At the detailed balance with unit sticking on RPBE//rev-vdW-DF2 level, NO on the (321) surface of molybdenum (remark: the same calculation in rev-vdW-DF2 missed its lab check on binding energies; some starts fell apart, so it may be short-lived) shows a log10 of the desorption rate constant in s⁻¹ (200 °C) of -13.7, a log10 of the desorption rate constant in s⁻¹ (300 °C) of -8.4 and a log10 of the desorption rate constant in s⁻¹ (400 °C) of -4.7.